Simulation summary

OFR2 predicts that Ba₄Hf₃O₁₀ in #139 (at a pressure of 8 GPa) has a volume of 14.4 Å³/atom.

r²SCAN+SOC predicts that NbTa₂C₂ in #166 has a volume of 12.8 Å³/atom.

HSE06 gives Mg₂B in #164 a volume of 15.8 Å³/atom.

PBEsol predicts that Ca₂Pd₂Ag in #71 has a volume of 21.2 Å³/atom.

LDA gives Ag₂CdGeSe₂Te₂ in #5 a volume of 27.7 Å³/atom.

BEEF-vdW predicts that CaRhSi3 in I4mm has a volume of 17.4 Å³/atom.

HSE06 gives Sr₃ZnIn₂ in #123 a volume of 32.9 Å³/atom.

vdW-DF2 gives InAl3Sb4 in Pmm2 a volume of 33.9 Å³/atom.